Simulation summary

Ti2InC (space group R3m) / PBEsol / mean density of states in a window of roughly ±0.2 eV centred on EF 0.331 states/eV per atom / Fermi-surface average of vF 4.209 10⁵ m/s
TiSiO4 (titanium orthosilicate) (space group Cmmm) / LDA / electron effective mass m* 0.82 m0
wurtzite-stannite copper zinc tin sulphide / GAM / onset of the high-absorption region (α ≥ 10/μm) 1.876 eV / reflectance (589 nm) 24.81 % / refractive index at a wavelength of 589 nm 2.799 / extinction coefficient k at 589 nm 0.676 / refractive index at a wavelength of 193 nm 2.324 / extinction coefficient k at 193 nm 1.720; vs experiment: Cu2ZnSnS4 (I-4): refractive index = 2.694 (at 1549.8 nm, 300 K, spectroscopic ellipsometry)
C7H6As2 (space group P2_1) / rVV10 / mean atomic volume 11.9 Å³ per atom
Ru5Cu3Ni (space group Imm2), +1% (001) biaxial strain / MACE-MPA-0 (machine-learned potential) / mean atomic volume 13.1 Å³ per atom
MoRe2Te6 (space group C2/m), pressurized to 4 GPa / rev-vdW-DF2 / mean density of states in a window of roughly ±0.2 eV centred on EF 0.496 states/eV per atom
Al2Ir3Ta (space group P4/mmm) / PBEsol / heat of formation -0.86 eV/atom
NiCoZr2Si2 (space group C2/m), +1.5% strain applied along the [100] axis / PBEsol / mean atomic volume 14.6 Å³ per atom
Bi2Sc2TeSe (space group P4mm) / PBEsol / softest optical mode frequency at q = 0 (negative if unstable) -32.93 1/cm
TiTa2Mo5 (space group I4/mmm) / revTPSS / mean density of states in a window of roughly ±0.2 eV centred on EF 0.784 states/eV per atom
Y4Au3Sb (space group I4/mmm), on the lattice of Ca4Au3Sb / PET-MAD-S 1.6 (machine-learned potential) / bulk modulus B 72 GPa
Ag8Ni (space group I4/mmm) / vdW-DF-cx / heat of formation 0.09 eV/atom
Al2Ga3As5 (space group I-4m2) / TPSS / electron effective mass m* 0.07 m0
GaW3Ta2 (space group Cmmm) / r2SCAN / mean density of states in a window of roughly ±0.2 eV centred on EF 0.578 states/eV per atom
Cu4CoNb (space group F-43m), under biaxial strain of +3% in the (001) plane, other dimensions fixed / PBEsol / computed electronic band gap 0.00 eV
Bi2S3O10 (space group C2/c) / PBEsol / electron effective mass m* 1.32 m0